Calculations on the elementary step TiHI3* → TiI3* + H* on the Al-terminated (110) surface of γ-TiAl with rev-vdW-DF2 yield a length of the breaking Ti-H bond in the transition state of 2.97 Å, a magnitude of the imaginary frequency at the transition state in the rigid-slab approximation of 18 cm-1, a Bader charge on the adsorbate in the transition state (net) of -1.64 e and an E_ZPE(TS) − E_ZPE(IS) of -0.04 eV. With rev-vdW-DF2, we obtain for *TiHI3 → *TiI3 + *H on Al3Ti(110) (Al-terminated) (remark: the saddle has no imaginary mode on a rigid slab) a length of the breaking Ti-H bond in the transition state of 2.87 Å, a Bader charge on the adsorbate in the transition state (net) of -1.50 e and an E_ZPE(TS) − E_ZPE(IS) of -0.05 eV. Calculations on the surface dissociation step TiH(NH)* + * → Ti(NH)* + H* on N/Ti-terminated TiN(100) with rev-vdW-DF2 yield a length of the breaking Ti-H bond in the transition state of 3.61 Å, a magnitude of the imaginary frequency at the transition state in the rigid-slab approximation of 436 cm-1, a Bader charge on the adsorbate in the transition state (net) of -0.41 e and an E_ZPE(TS) − E_ZPE(IS) of -0.09 eV.